Task: estimate the DFT-r2SCAN result for HfTiSi2As2 (P4mm).
Answer: ε2 at 0.5 eV excluding the intraband (Drude) term 32, ε2 at 0.75 eV excluding the intraband (Drude) term 18, ε2 at 1 eV excluding the intraband (Drude) term 18, ε2 at 1.25 eV excluding the intraband (Drude) term 13, ε2 at 1.5 eV excluding the intraband (Drude) term 12 and ε2 at 2 eV excluding the intraband (Drude) term 15

Q: What does DFT-r2SCAN give for TaVNi (Amm2)?
A: The ε2 at 0.5 eV excluding the intraband (Drude) term is 127, the ε2 at 0.75 eV excluding the intraband (Drude) term is 78, the ε2 at 1 eV excluding the intraband (Drude) term is 58, the ε2 at 1.25 eV excluding the intraband (Drude) term is 43, the ε2 at 1.5 eV excluding the intraband (Drude) term is 39 and the ε2 at 2 eV excluding the intraband (Drude) term is 28.